First-principles data

[vdW-DF2] La2NiCu [P4/mmm]: calculated electronic band gap = 0.0 eV
[r2SCAN+D3(BJ)] SnCdMg3O6 [R3m, no. 160]: calculated electronic band gap = 0.0 eV
[optPBE-vdW] Zr2HfS5Te [P1, no. 1], +2% (001) biaxial strain, out-of-plane dimension fixed: calculated electronic band gap = 0.9 eV
[r2SCAN+D3(BJ)] TaZrHfSe6 [P3m1, no. 156], +1% (0001) biaxial strain, out-of-plane dimension fixed: calculated electronic band gap = 0.0 eV
[DD-RSH-CAM] Ga3Ca3Si2SbO14 [P321, no. 150]: calculated electronic band gap = 7.4 eV
[HSE06 hybrid DFT] MnLiTl2H6 [P-3m1, no. 164] (remark: doubtful): calculated electronic band gap = 1.2 eV
[HSEsol] Ta4TiHf3Si4 [Amm2, no. 38], uniaxial [010] strain of -3%: calculated electronic band gap = 0.0 eV
[r2SCAN meta-GGA] ZrHf3O8 [Cm, no. 8]: calculated electronic band gap = 3.8 eV
[HSE06 hybrid DFT] NbYSe4 [I41/a, no. 88], at 4 GPa: calculated electronic band gap = 1.1 eV
[HSE06 hybrid DFT] Al3Ga2In2Sb7 [R3m, no. 160]: calculated electronic band gap = 0.7 eV
[DFT-LDA] ZnAgCuSiSe2Te2 [C2, no. 5]: calculated electronic band gap = 0.0 eV
[HISS] V6ZrHfGe4 [Amm2, no. 38], -1.2% equibiaxial strain in (001): calculated electronic band gap = 0.0 eV
[B1WC] MnScCsI6 [P312, no. 149], +1.5% equibiaxial strain in (0001): calculated electronic band gap = 3.1 eV
[GW (G0W0@r2SCAN)] Hg3MgS4 [C2/m, no. 12]: calculated electronic band gap = 1.4 eV
[DFT (PBEsol)] In2La [Cmmm, no. 65]: calculated electronic band gap = 0.0 eV
[HSE06 hybrid DFT] SnSb4Te7 [P-3m1]: calculated electronic band gap = 0.4 eV